DFT results

the reaction CH3CH2OH* → CH2CH2OH* + H* on Rh(111) precovered with 1.3 hfac per nm², 1.57 nm² cell, hfac: hexafluoroacetylacetonate
functional: harmonic transition-state theory on optB88-vdW//rev-vdW-DF2
remark: the same calculation in rev-vdW-DF2 missed its lab check on clean surfaces' barriers; any barrier to entering the layer is left out
log10 of the reactive sticking probability at 300 °C, assuming no blocking by the layer: -0.1

conversion of one adsorbed N2H4 to 2 adsorbed NH2 species on the molybdenum (110) surface precovered by N(CH3)2 at an areal density of 4.5 per nm², simulation cell of 1.12 nm² in the surface plane
functional: harmonic transition-state theory on RPBE//rev-vdW-DF2
remark: the barrier may be too high, as the path starts above the reactants' lowest state; the layer rearranges into a higher form than its reference, and a lower one may exist; any barrier to entering the layer is left out
log10 of the reactive sticking probability at 300 °C, assuming no blocking by the layer: -16.2